Computed values

We ran r2SCAN+U on Cu2FeRh3O7 in R3m and found that its G is 52 GPa and its Young's modulus is 143 GPa. We ran r2SCAN+rVV10 on Ti3AuSb5 in P4/mmm and found that its maximum local magnetic moment is 0.50 μ_B, its saturation magnetic polarisation Js is 0.09 T, its spin polarization ratio at the Fermi energy (absolute value) is 27 % and its energy advantage of parallel spin alignment over the best alternative arrangement is 7 meV per magnetic atom. When the (11-20) face of hexagonal RhCo2 in #194 is calculated with r²SCAN, the specific surface energy is 2.4 J m-2. We ran r²SCAN on orthorhombic In5Ru2Mg3 in #67 and found that its volume is 24 Å3/atom. When Sr3PbSe4 in I4/mmm is calculated with r2SCAN+rVV10, the bulk elastic modulus is 48 GPa. We ran r2SCAN+rVV10 on tetragonal tin(IV) sulfide in #122 (no spin) and found that its volume is 27 Å3/atom. We ran r²SCAN on monoclinic HfY2CaSe6 in #15 and found that its magnetization M is 0.0 μB/atom. We ran r²SCAN on HfZr3Os3Si2 in P-62m and found that its volume is 17 Å3/atom.